## Cu2SrGeS4 (No. 154)
r2SCAN results
maximum thickness-shear electromechanical coupling coefficient k²: 0.2 %
max. e31,f (clamped film): 0.12 C/m²
largest energy harvesting figure of merit e_31,f²/ε: 0.14 GPa

## CaZn7O8 (calcium zinc oxide) (No. 156)
r2SCAN results
maximum thickness-shear electromechanical coupling coefficient k²: 18.9 %
max. e31,f (clamped film): 1.37 C/m²
largest energy harvesting figure of merit e_31,f²/ε: 20.2 GPa

## huntite-type YCr3B4O12
r2SCAN+U and HSE06 results
maximum thickness-shear electromechanical coupling coefficient k²: 7.3 %
max. e31,f (clamped film): 1.12 C/m²
largest energy harvesting figure of merit e_31,f²/ε: 14.2 GPa

## HgCd2Te3 (Cmc21)
r2SCAN+rVV10 and r2SCAN results
maximum thickness-shear electromechanical coupling coefficient k²: 0.5 %
max. e31,f (clamped film): 0.15 C/m²
largest energy harvesting figure of merit e_31,f²/ε: 0.2 GPa

## Ca4Ti4GeSi3O20 (P1)
r2SCAN results
maximum thickness-shear electromechanical coupling coefficient k²: 2.3 %
max. e31,f (clamped film): 1.07 C/m²
largest energy harvesting figure of merit e_31,f²/ε: 2.5 GPa

## IrPSe (No. 29)
r2SCAN results
maximum thickness-shear electromechanical coupling coefficient k²: 0.1 %
max. e31,f (clamped film): 0.25 C/m²
largest energy harvesting figure of merit e_31,f²/ε: 0.41 GPa

## NH4Be2BO3F2 (No. 146)
r2SCAN+rVV10 and r2SCAN results
maximum thickness-shear electromechanical coupling coefficient k²: 2.2 %
max. e31,f (clamped film): 0.15 C/m²
largest energy harvesting figure of merit e_31,f²/ε: 0.5 GPa

## CuAl5Te8 (copper aluminum telluride) (No. 5)
r2SCAN+rVV10 and r2SCAN results
maximum thickness-shear electromechanical coupling coefficient k²: 0.1 %
max. e31,f (clamped film): 0.08 C/m²
largest energy harvesting figure of merit e_31,f²/ε: 0.08 GPa

## In3ZnAsSe4 (No. 1)
r2SCAN+rVV10 and r2SCAN results
maximum thickness-shear electromechanical coupling coefficient k²: 1.1 %
max. e31,f (clamped film): 0.19 C/m²
largest energy harvesting figure of merit e_31,f²/ε: 0.35 GPa

## Te2SO7 (No. 31)
r2SCAN+rVV10 and r2SCAN results
maximum thickness-shear electromechanical coupling coefficient k²: 16.8 %
max. e31,f (clamped film): 1.31 C/m²
largest energy harvesting figure of merit e_31,f²/ε: 9.2 GPa

## LaCaPTe (No. 160)
r2SCAN+rVV10 and r2SCAN results
maximum thickness-shear electromechanical coupling coefficient k²: 0.5 %
max. e31,f (clamped film): 0.21 C/m²
largest energy harvesting figure of merit e_31,f²/ε: 0.29 GPa

## CdLi2SiO4 (No. 31)
r2SCAN results
maximum thickness-shear electromechanical coupling coefficient k²: 12.6 %
max. e31,f (clamped film): 1.07 C/m²
largest energy harvesting figure of merit e_31,f²/ε: 15.9 GPa

## SrNbVO6 (strontium niobium vanadium oxide) (No. 143)
r2SCAN results
maximum thickness-shear electromechanical coupling coefficient k²: 2.2 %
max. e31,f (clamped film): 0.64 C/m²
largest energy harvesting figure of merit e_31,f²/ε: 1.7 GPa

## AgMg2WO6 (P1)
r2SCAN and HSE06 results
maximum thickness-shear electromechanical coupling coefficient k²: 19.6 %
max. e31,f (clamped film): 1.86 C/m²
largest energy harvesting figure of merit e_31,f²/ε: 14.5 GPa

## Mg2SnO4 (P4122)
r2SCAN results
maximum thickness-shear electromechanical coupling coefficient k²: 0.0 %
max. e31,f (clamped film): 0.01 C/m²
largest energy harvesting figure of merit e_31,f²/ε: 0 GPa

## HgCu2SiSe2S2 (No. 42)
r2SCAN results
maximum thickness-shear electromechanical coupling coefficient k²: 7.6 %
max. e31,f (clamped film): 0.74 C/m²
largest energy harvesting figure of merit e_31,f²/ε: 4.2 GPa